Calculated properties

| Formula | Space group | System | observed | Method | Remark | Result |
|---|---|---|---|---|---|---|
| Pb2SnS2Te (11-20) surface | P-3m1 | 4.3-Å-thick slab | - | SG4 | - | electron affinity 3.19 eV |
| K2PbHgCl6 | R3 | strontium atom occupying a potassium lattice site (Sr_K) (site 2 of 2), site fraction 1/6 | - | optB88-vdW | doubtful: it includes the strain energy of another functional's geometry | substitution energy E_sub -1.74 eV |
| Pt7Ge | Fm-3m | neutral antisite germanium on the platinum sublattice (Ge_Pt) (next to 12 Pt), 32 atoms per supercell | - | LDA | - | DOS near EF (about ±0.4 eV) 0.881 states/eV per atom |
| Ti3AgS6 | P-31c | neutral antisite silver on the titanium sublattice (Ag_Ti) (site 1 of 2), 40-atom host supercell, chemical potentials taken from the elemental phases | - | PBEsol | - | defect formation energy 5.42 eV |
| Ca3ScNSb2 | Immm | - | - | HSE06 | - | theoretical bandgap 0.46 eV |
| CaO4Cl2 | Ccce | sheet, 1 layer | - | r2SCAN+D3(BJ) | - | electron effective mass 0.87 m₀ |
| ZnTe (110) surface | F-43m | 4.3-Å-thick slab | surface energy = 0.56 J/m² ((110) face, fracture energy, fracture experiments) | PBEsol | - | γ_surf 0.28 J/m2 |
| KHSe3 (100) surface | P-1 | 18.9-Å-thick slab | - | LDA | - | ionization potential (IP) 4.93 eV |
| Cu5In (10-10) surface | P-62m | 15.9-Å-thick slab | - | r²SCAN | - | γ_surf 1.61 J/m2 |
| ScAgCr2O8 | I-4m2 | - | - | HSE06 | - | theoretical widest band gap in the vicinity of the Fermi level 2.114 eV; theoretical ε(lowest unoccupied) − ε(highest occupied) 2.114 eV |
| Na5H4F | C2/m | - | - | r²SCAN | - | hole eff. mass (directional harmonic avg.) 1.747 m₀ |
| Cu6Zn3Sn3S8Se4 | Cm | gallium atom occupying a zinc lattice site (Ga_Zn) (site 1 of 3), site fraction 1/6 | - | optB88-vdW | doubtful: it includes the strain energy of another functional's geometry | substitution energy E_sub 0.44 eV |
| Ba2Pd6SiP | R-3m | neutral interstitial barium (Ba_i), 30 atoms per supercell | - | r²SCAN | - | DOS near EF (about ±0.4 eV) 0.372 states/eV per atom |
| Cr6AlGe | Pm-3 | - | - | PBEsol+DMFT | - | largest screened d-shell local moment in the paramagnetic phase 0.197 μB; maximum equal-time d-shell moment 1.966 μB; quasiparticle mass renormalization 1.281 |
| D88 Zr5Si3 | - | silver atom occupying a zirconium lattice site (Ag_Zr) (8-fold site), site fraction 1/20 | - | r²SCAN | - | substitution energy E_sub 2.26 eV |
| Ti3Mo2Pt (110) surface | P4/mmm | 8.9-Å-thick slab | - | PET-OMat-S (machine-learned potential) | - | γ_surf 1.96 J/m2 |
| ZrNi2Al5 | I4/mmm | (100) surface, 8.0 Å film | - | r2SCAN+SOC | - | theoretical bandgap 0.00 eV |
| SrPb3Ti4O12 | Amm2 | aluminum atom occupying a lead lattice site (Al_Pb) (site 1 of 3), site fraction 1/6 | - | PBEsol | doubtful: the moment doesn't fit the electron count, so bands are partly filled on this k-mesh | M_tot per cell 0.778 μB; largest local spin magnetic moment μ_spin 0.138 μB |
| LiRuO3 | R-3c | Ca substituting for Li, 1 in 8 | - | r²SCAN | doubtful: a missing or small moment may come from starting with too little spin, or none | DOS near EF (about ±0.4 eV) 0.616 states/eV per atom |
| SrHfPt | P4/nmm | (100) surface, 9.3 Å film | - | r2SCAN+SOC | doubtful: it includes the strain energy of another functional's geometry | γ_surf 1.21 J/m2 |
| SrScAgSe3 | Cmcm | - | - | HSE06 | - | lowest photon energy hν with α ≥ 10 μm⁻¹ 2.895 eV; reflectance R at λ = 589 nm 25.27 %; real refractive index (589 nm) 3.020; k (589 nm) 0.075; real refractive index (193 nm) 2.092; k (193 nm) 1.528 |
| Zn3HgSe2Te2 | Cm | - | - | PBEsol | - | mean atomic volume 26.6 Å3/atom |
| V6TeSe | Pm-3 | - | - | AM05 | - | DOS near EF (about ±0.4 eV) 0.626 states/eV per atom; mixing energy relative to V3Te and V3Se in the Pm-3n structure 28.41 meV/atom |
| HfRuCoAl | F-43m | Zn substituting for Al, 1 in 8 | - | LDA | - | DOS near EF (about ±0.4 eV) 0.396 states/eV per atom |
| Cu2InAlTe4 | I-4 | mercury atom occupying an indium lattice site (Hg_In), site fraction 1/5 | - | PBEsol | doubtful | substitution energy E_sub 0.49 eV |
| K2TeI4 | I4/mmm | - | - | PBEsol | - | single-crystal elastic constant C33 14.46 GPa; single-crystal elastic constant C44 3.09 GPa; Hill-averaged Poisson ratio 0.283; speed of sound (longitudinal, polycrystalline) 2.005 km/s; S-wave velocity of the polycrystalline material 1.103 km/s; ΘD (elastic) 104.5 K |
| BaAg2Al2 (100) surface | P4/nmm | 4.6-Å-thick slab | - | PBEsol | - | DOS near EF (about ±0.2 eV) 0.664 states/eV per atom |
| tetragonal YC2 | I4/mmm | gadolinium atom occupying an yttrium lattice site (Gd_Y), site fraction 1/8 | - | PBEsol | - | DOS near EF (about ±0.4 eV) 0.270 states/eV per atom; spin polarisation of the electronic states near the Fermi level -5.63 %; M_tot per cell 6.869 μB; largest local spin magnetic moment μ_spin 6.791 μB |
| NiCu | - | thin film exposing the (001) face, t_film ≈ 8 Å, surface ∥ parent {10-11}_hex, Co replacing the outermost Cu | - | PBEsol | doubtful: the cells may differ in a second way, such as a distortion that only some of them made, so their differences needn't come from the stated change | work function 4.96 eV |
| Mg3Pd2AuGa3 | P-62m | neutral antisite magnesium on the palladium sublattice (Mg_Pd), 27 atoms per supercell | - | v2-sregTM | doubtful | DOS near EF (about ±0.4 eV) 0.300 states/eV per atom |
| Sr2Cu4AsSb3 | P-4m2 | neutral strontium vacancy (V_Sr), 30-atom host supercell, chemical potentials taken from the elemental phases | - | vdW-DF-cx | doubtful: it includes the strain energy of another functional's geometry | defect formation energy 4.22 eV |
| MgScPtAu (110) surface | F-43m | 4.6-Å-thick slab | - | r²SCAN | - | γ_surf 1.17 J/m2 |